Simulation summary

r²SCAN on HSE06 geometries run on wurtzite GaN (space group P63mc), F on N's site next to Fe on Ga's site, charge +2, spin 5/2, about Cs symmetry, nucleus: Ga with 4 N at 1.93 to 1.96 Å, 3.2 Å from the atom with the most spin, mean of 2 alike, the lower in isotropic coupling's size of 2 such finished: quadrupole coupling eQVzz/h of ⁶⁹Ga = -8.85 MHz, net spin on the atom (in its Voronoi cell) = 0.012 electrons
PBEsol on HSE06 geometries run on β-Ga2O3, Zn-H pair (Zn_{Ga}–H_{i}), charge +1, spin 1/2, on the Ga site with 4 O at a mean 1.84 Å, about C1 symmetry, nucleus: Ga with 6 O at 1.92 to 2.06 Å, 2.04 Å from the atom with the most spin (remark: the sign means little, as η is near 1) finished: quadrupole coupling eQVzz/h of ⁶⁹Ga = 10.5 MHz